DFT results

According to r2SCAN, with independent particles, Re3ON [P6_3mc, hexagonal] has a film k at 365 nm of 2.32 and a Re(ñ) of the film at 365 nm of 3.71. At the r²SCAN level, CaHfZrN3 [P3m1, trigonal] shows a magnetic moment of 0.00 μB/atom. At the r²SCAN level, TaO(AsO4) [C2, monoclinic] shows a ρ of 6.44 g/cc, an energy relative to the most stable decomposition products of 26 meV atom⁻¹ and a cohesive energy of 5.78 eV/atom. According to r²SCAN, ScMn [P4/mmm, tetragonal] has a ρ of 4.27 g/cc, an energy relative to the most stable decomposition products of 55 meV atom⁻¹, a cohesive energy of 3.68 eV/atom and an electronic DOS g(EF) of 0.76 per eV per atom. According to r²SCAN, CsPt9AgGeAs2 [Amm2, orthorhombic] has a calculated band-gap energy of 0.00 eV. According to r²SCAN, ScHf2IrPt2SnBiSb [Imm2, orthorhombic] has a calculated band-gap energy of 0.75 eV. According to r2SCAN+rVV10, Ge3OF4 [P2_13, cubic] has a ρ of 4.24 g/cc, an energy relative to the most stable decomposition products of 104 meV atom⁻¹ and a cohesive energy of 4.24 eV/atom. At the optB86b-vdW level, Mg3Sb2 [P-3m1, trigonal] shows a magnetic moment of 0.00 μB/atom. According to HSE06, TlGdTi2O6 [Pmn2_1, orthorhombic] has a calculated band-gap energy of 1.18 eV. According to r²SCAN, the (010) surface of HfZrCu2 [Cm, monoclinic] has a surface energy of 1.97 J m-2. At the Boltzmann equation in r2SCAN+U level, CuCo2AuO4 [R-3m, rhombohedral] (temperature: 300) shows an average lattice thermal conductivity at 300 K (r2SCAN+U) of 64.7 W m-1 K-1, a lattice thermal conductivity along the least conductive direction at 300 K (BTE, r2SCAN+U) of 43.22 W m-1 K-1, a κL,max/κL,min at 300 K from the r²SCAN+U phonon BTE of 1.74, a mean relative phonon linewidth at 300 K (BTE, r2SCAN+U) of 0.67 % and an off-diagonal share of the phonon thermal conductivity at 300 K in an r2SCAN+U BTE calculation of 0.29 %. At the r²SCAN level, the (10-1) surface of Ca2MoRe2O12 [C2/c, monoclinic] shows a surface energy of 0.35 J m-2.